DFT results

crystal, space group, case, functional, remark, result, measured
h-tungsten trioxide, P6/mmm, -, DFT (LDA), doubtful, harmonic mean of the directional hole effective masses 1.743 m₀, -
monoclinic Pb₂SiTeSe₃, P2₁/m, using the Ba₂SiTeSe₃ cell parameters, DFT-r2SCAN, -, harmonic mean of the directional hole effective masses 1.144 m₀, -
monoclinic Cd₅ZnS₃Te₃, Cm, -, mTASK, -, harmonic mean of the directional hole effective masses 0.402 m₀, -
CsAcS2, P63/mmc, -, SCAN+rVV10, doubtful, harmonic mean of the directional hole effective masses 1.397 m₀, -
defect chalcopyrite cadmium aluminum selenide, -, (001) in-plane biaxial strain of +0.8%, DFT-PBEsol, doubtful, harmonic mean of the directional hole effective masses 0.405 m₀, -
orthorhombic NaAgO₂, Pmmm, -, TPSS, -, harmonic mean of the directional hole effective masses 1.933 m₀, -
rhombohedral Mg₇S₅Se₂, R-3m, -, DFT-PBEsol, -, harmonic mean of the directional hole effective masses 0.520 m₀, -
triclinic C₆H₁₆Al₂Cl₄N₂, P-1, under 1.5 GPa pressure, GLLB-SC, -, harmonic mean of the directional hole effective masses 3.001 m₀, -
tetragonal LiSr₂AuO₄, P4/mmm, -, mBJ, -, harmonic mean of the directional hole effective masses 1.532 m₀, -
triclinic P₄SeO₇, P-1, under 4 GPa pressure, rev-vdW-DF2, doubtful, harmonic mean of the directional hole effective masses 2.401 m₀, -
monoclinic C₄H₁₀F₄SiS₂, P2₁/c, -, DFT (LDA), doubtful, harmonic mean of the directional hole effective masses 9.249 m₀, -
orthorhombic MgZn₅O₆, C222, (010) in-plane biaxial strain of +0.8%, DFT-PBEsol, -, "harmonic mean of the directional hole effective masses 0.564 m₀; E_strained − E_unstrained 0.415 meV per atom; average in-plane normal stress (+ tensile, − compressive) 0.751 GPa", -
triclinic C₁₀H₈N₂S, P-1, under 4.5 GPa pressure, r2SCAN+D3(BJ), -, harmonic mean of the directional hole effective masses 2.564 m₀, -
Ga4Al2P3As3, Pm, +2.4% uniaxial strain along [100], DFT-PBEsol, -, harmonic mean of the directional hole effective masses 0.167 m₀; E_strained − E_unstrained 4.524 meV per atom; σ_uniaxial (tensile > 0) 2.874 GPa, -
monoclinic Ca₂GeS₄, P2₁/m, -, DFT-PBEsol, -, harmonic mean of the directional hole effective masses 0.598 m₀, -
triclinic C₂ClNO, P-1, under 0.5 GPa pressure, PBEsol+D3(BJ), doubtful, harmonic mean of the directional hole effective masses 3.432 m₀, -
trigonal PbCd₂S₃, P3m1, -, DFT-HSE06, doubtful, harmonic mean of the directional hole effective masses 0.856 m₀, -
tetragonal KIn₃P₂Te₂, P-4m2, -, DFT-r2SCAN, -, harmonic mean of the directional hole effective masses 0.918 m₀, -
CTe2, P42/mnm, -, rev-vdW-DF2, -, harmonic mean of the directional hole effective masses 0.477 m₀, -
tetragonal Zn₂HgS₂Te, I-4m2, under 1.5 GPa pressure, DFT-PBEsol, -, harmonic mean of the directional hole effective masses 0.150 m₀, -
rhombohedral Li₇TaO₆, R3, "[11-20], [1-100] shear strain component = +1.5%", LMBJ, doubtful, harmonic mean of the directional hole effective masses 1.899 m₀, -
21R-SiC, R3m, at 8 GPa, revTPSS, -, harmonic mean of the directional hole effective masses 0.638 m₀, "SiC (α, P63mc) at ambient pressure: hole mass 1 m_e (weighted average)"
tetragonal LiHg₂InSe₂S₂, P-4, -, mBEEF, -, harmonic mean of the directional hole effective masses 0.387 m₀, -
chalcopyrite cadmium silicon arsenide, -, "-2.25% biaxial strain parallel to (100), zero out-of-plane strain", DFT-PBEsol, -, "harmonic mean of the directional hole effective masses 0.135 m₀; E_strained − E_unstrained 12.27 meV per atom; average in-plane normal stress (+ tensile, − compressive) -3.706 GPa", -